Computed values

## PbSi5C6 in P3m1
PET-OMat-S (machine-learned potential) results
remark: without LO-TO splitting
top zone-centre optical mode: 918 cm⁻¹

## spinel MnNi<sub>2</sub>O<sub>4</sub>
SevenNet-l3i5 (machine-learned potential) results
remark: not the ground state; without LO-TO splitting
top zone-centre optical mode: 573 cm⁻¹

## orthorhombic ruthenium diboride
PBEsol results
remark: without LO-TO splitting
top zone-centre optical mode: 836 cm⁻¹

## Ge<sub>3</sub>C in P3m1
GFN1-xTB (tight binding) results
remark: without LO-TO splitting
top zone-centre optical mode: 580 cm⁻¹